DFT results

electron-impact fragmentation of RuOBr$_3$ gas into the cation RuOBr$_2$⁺ and the atomic anion Br⁻
functional: PBE0-D3(BJ)//ωB97X-D3(BJ)
remark: not checked against measurements
reaction threshold energy from thermochemistry at 0 K: 8.10 eV

fragmentation pathway [BH$_2$Br]⁺ → BH$_2$ + [Br]⁺ (gas phase)
functional: ωB97M-V//ωB97X-D3(BJ)
remark: not checked against measurements
dissociation energy (T = 0 K): 5.56 eV

a-In–Ga–Zn–O with cation ratio In:Ga:Zn = 3:1:2, O atom (bonded to 1 Ga and 3 Zn; 3.41 Å from the defect) at an O vacancy holding one H (charge +1; as H on metal; the missing O was bonded to 2 In and 1 Ga; nearest metals Ga at 1.8 Å, In at 2.2 Å, In at 2.4 Å, Ga at 3.4 Å and Zn at 3.5 Å)
functional: r²SCAN
remark: such values missed their lab check; a learned potential made the glass
¹⁷O quadrupolar coupling constant C_Q: 0.62 MHz
asymmetry parameter η of the electric field gradient tensor: 0.44

gaseous RuCl3(NH2), name: amidotrichlororuthenium
functional: CCSD(T)//ωB97X-D3(BJ)
remark: not checked against measurements
vertical ionization potential: 8.96 eV
AIE: 8.90 eV
vertical electron affinity (VEA): 2.14 eV